DFT results

MnHgS₂ (Cm), -2.4% biaxial strain parallel to (001), zero out-of-plane strain
functional: PBE
magnetic moment: 0.0 μB per atom

TaSiC₂ (R3m)
functional: LDA (VWN)
density of states within about 0.2 eV of the Fermi level: 0.391 states/eV per atom
mean Fermi velocity: 3.721 10⁵ m/s